{"formula": "tetragonal Fe₂PtPdNi₂(101) surface", "sg": "P4/mmm, tetragonal", "case": "d_slab = 10.2 Å", "xc": "LDA", "remark": "doubtful: it includes the strain energy of another functional's geometry", "γ_surf [J m⁻²]": 2.67}
{"formula": "In3Te", "sg": "Pnma", "case": "(001) surface, 6.5 Å film", "xc": "PET-OMAD-S (machine-learned potential)", "γ_surf [J m⁻²]": 0.26}
{"formula": "tetragonal Zr₃Fe₂Au(101) surface", "sg": "P4/mmm, tetragonal", "case": "d_slab = 5.9 Å", "xc": "MACE-MPA-0 (machine-learned potential)", "γ_surf [J m⁻²]": 1.82}
{"formula": "monoclinic Ni₃In₄(110) surface", "sg": "C2/m, monoclinic", "case": "d_slab = 7.8 Å", "xc": "HSE06", "remark": "doubtful: it includes the strain energy of another functional's geometry", "γ_surf [J m⁻²]": 1.11}